DFT results

| Compound | Symmetry | System | Functional | Remark | Surface energy [J/m2] |
|---|---|---|---|---|---|
| (001)-oriented Sc₅S₂ surface | C2/c, #15 | 15.5 Å thin film | PBEsol | - | 1.4 |
| (10-10)-oriented Sc₂MgB₆ surface | P6/mmm, #191 | 18.6 Å thin film | vdW-DF-cx | doubtful: it includes the strain energy of another functional's geometry | 3.2 |
| (001)-oriented Co₇Nb₂ surface | C2/m, #12 | 5.8 Å thin film | PBEsol | - | 2.8 |
| (001)-oriented silver(I) selenate surface | Fddd, #70 | 15.7 Å thin film | MACE-MPA-0 (machine-learned potential) | - | 0.3 |
| (110)-oriented SnGa₈ surface | I4/mmm, #139 | 18.4 Å thin film | SevenNet-0 (machine-learned potential) | - | 0.3 |
| (101)-oriented VTiAs surface | P4/nmm, #129 | 9.5 Å thin film | PBEsol | - | 2.6 |
| (100)-oriented Ga₂In₃As₃Sb₂ surface | Imm2, #44 | 6.5 Å thin film | SOGGA | doubtful: it includes the strain energy of another functional's geometry | 0.5 |
| (11-20)-oriented LiGeBiTe₃ surface | P3m1, #156 | 4.3 Å thin film | LDA | doubtful: it includes the strain energy of another functional's geometry | 0.3 |
| (100)-oriented CuZrGeAs surface | P4/nmm, #129 | 3.7 Å thin film | PET-OMat-S (machine-learned potential) | - | 1.2 |
| Na2ThAs2 | P-3m1 | (10-11) surface, 13.7 Å film | r2SCAN | - | 1.4 |
| (100)-oriented NiCaGe surface | P4/nmm, #129 | 8.3 Å thin film | PBEsol | - | 1.0 |
| (11-20)-oriented Al₃Pd₄Hf surface | R-3m, #166 | 6.6 Å thin film | HSE06 | doubtful: it includes the strain energy of another functional's geometry | 1.4 |
| (11-20)-oriented Zn₃Au₃Ca surface | P6₃/m, #176 | 8.3 Å thin film | r2SCAN | - | 0.9 |
| La4InGa2 | R-3m | (10-11) surface, 8.9 Å film | mBEEF | doubtful: it includes the strain energy of another functional's geometry | 0.7 |
| (100)-oriented ZnCd₄STe₄ surface | Imm2, #44 | 4.4 Å thin film | PET-MAD-S 1.6 (machine-learned potential) | - | 0.3 |
| (100)-oriented In₂AgNaTe₄ surface | I-42m, #121 | 12.8 Å thin film | PET-OMat-S (machine-learned potential) | - | 0.4 |
| (0001)-oriented Pt₃U surface | P6₃/mmc, #194 | 7.4 Å thin film | r2SCAN | doubtful: the cell isn't fully relaxed | 1.4 |
| (11-20)-oriented ordered Hg₀.₅Zn₀.₅O surface | R-3m, #166 | 4.8 Å thin film | LDA | doubtful: it includes the strain energy of another functional's geometry | 0.7 |
| (110)-oriented Zn₅CuAg₄ surface | P4/mmm, #123 | 8.3 Å thin film | r2SCAN | - | 1.1 |
| (100)-oriented Mg₃Si₂ surface | P4₃2₁2, #96 | 7.8 Å thin film | HSE12s | doubtful: it includes the strain energy of another functional's geometry | 0.7 |
| (001)-oriented Al₈Ir₂W surface | Immm, #71 | 11.0 Å thin film | HSE06 | doubtful: it includes the strain energy of another functional's geometry | 2.0 |
| CaGeSeO6 | P312 | (11-20) surface, 7.3 Å film | MACE-MPA-0 (machine-learned potential) | - | 0.9 |
| (0001)-oriented CuCo₂Sc₄ surface | R-3m, #166 | 14.1 Å thin film | r2SCAN | - | 1.1 |
| (100)-oriented BiY₄Te₃ surface | I4/mmm, #139 | 9.2 Å thin film | MACE-MPA-0 (machine-learned potential) | - | 0.3 |
| (001)-oriented Ag₂SrGeS₄ surface | I222, #23 | 11.4 Å thin film | PET-MAD-S 1.6 (machine-learned potential) | - | 0.4 |
| LiGaO2 | I-42d | (110) surface, 9.5 Å film | vdW-DF3-opt2 | doubtful: it includes the strain energy of another functional's geometry | 1.4 |
| (101)-oriented RhNb surface | P4/mmm, #123 | 6.8 Å thin film | PET-OMAD-S (machine-learned potential) | - | 2.2 |
| (010)-oriented Al₃CoTi₄ surface | Cm, #8 | 6.0 Å thin film | HSE06 | doubtful: it includes the strain energy of another functional's geometry | 1.9 |
| (010)-oriented NiPt₃W surface | C2/c, #15 | 13.7 Å thin film | WC | doubtful: it includes the strain energy of another functional's geometry | 2.8 |
| (110)-oriented RhRuCa₂O₆ surface | C2/m, #12 | 11.9 Å thin film | r2SCAN | doubtful: it includes the strain energy of another functional's geometry | 1.6 |
| (100)-oriented In₅Pt surface | P2₁/m, #11 | 4.2 Å thin film | HSE06 | doubtful: it includes the strain energy of another functional's geometry | 0.6 |
| (10-10)-oriented Sn₂Al₃RhLa₃ surface | P-62m, #189 | 12.9 Å thin film | SevenNet-0 (machine-learned potential) | - | 0.8 |